DFT results

YCuOS in Pmmn / DFT-r2SCAN / first-order pressure coefficient of the electronic gap 36.2 meV/GPa / calculated dE_g/d ln V -3.76 eV / calculated direct band gap deformation potential ∂E$_g$,dir/∂ln V -3.76 eV / K 104 GPa
Mg2AuInSe4 in I-42m / r2SCAN+rVV10 / first-order pressure coefficient of the electronic gap 53.6 meV/GPa / calculated dE_g/d ln V -2.97 eV / calculated direct band gap deformation potential ∂E$_g$,dir/∂ln V -2.97 eV / K 55.4 GPa